First-principles data

PET-MAD-S 1.6 (machine-learned potential) run on In4LaCa (Imm2), uniaxial strain ∥ [100]: -3% finished: strain energy = 6.352 meV atom⁻¹, uniaxial tensile stress (negative in compression) = -2.521 GPa
PET-MAD-S 1.6 (machine-learned potential) run on FrLuSe2 (R-3m), +1.6% biaxial strain in the (10-10) plane, other dimensions held finished: strain energy = 4.268 meV atom⁻¹, average in-plane normal stress (+ tensile, − compressive) = 1.265 GPa